Formula	Symmetry	System	Method	Calculated band-gap energy [eV]	measured
ordered Ca4NPTe0.5Se0.5	Amm2, orthorhombic	-	r²SCAN	1.11	-
stannite copper cadmium germanium sulfide	-	-	HSE06	1.60	Cu2CdGeS4 (orthorhombic, Pmn21): band gap = 2.05 eV
SiB	R3m, rhombohedral	-	MS-PBEl	0.00	-
YMoC2 (yttrium molybdenum carbide)	P63/mmc, hexagonal	-	r²SCAN	0.00	-
La3C2 (lanthanum carbide)	P-3m1, trigonal	-	PBEsol	0.00	-
Ba4CaSc3Sb4	I-42m	-	PBEsol	0.00	-
ordered Sn0.75Si0.25O2	Immm, orthorhombic	-	PBEsol	1.43	-
Si2S3O	C2	-	GW (G₀W₀@r2SCAN)	5.34	-
MgLaCuP2	P3m1	-2.4% biaxial strain in the (11-20) plane	HSE06	1.10	-
Tl2PdF3Br	Amm2	-	r2SCAN+SOC	1.41	-
Al3PAs2	P63mc, hexagonal	uniaxial strain ∥ [1-100]: -3%	HSE06	1.94	-
Ti2InB6	R-3m	-	HSE06	0.00	-